{"compound": "Be3Mo2B2", "space_group": "C2/m, No. 12", "method": "DFT-r2SCAN", "ρ [g/cm3]": 6.11, "energy relative to the most stable decomposition products [meV/atom]": 8, "atomisation energy per atom [eV per atom]": 5.36, "D(EF) [per eV per atom]": 0.25}
{"compound": "InSn2ON3", "space_group": "R-3m", "method": "DFT-r2SCAN", "ρ [g/cm3]": 7.24, "energy relative to the most stable decomposition products [meV/atom]": 62, "atomisation energy per atom [eV per atom]": 4.13}
{"compound": "Ni3Ti2Si", "space_group": "P63/mmc, No. 194", "method": "DFT-r2SCAN", "ρ [g/cm3]": 6.71, "energy relative to the most stable decomposition products [meV/atom]": 19, "atomisation energy per atom [eV per atom]": 5.30, "D(EF) [per eV per atom]": 0.86}
{"compound": "CdBaAsF", "space_group": "P4/nmm, No. 129", "method": "r2SCAN+rVV10", "ρ [g/cm3]": 6.21, "energy relative to the most stable decomposition products [meV/atom]": -31, "atomisation energy per atom [eV per atom]": 3.99}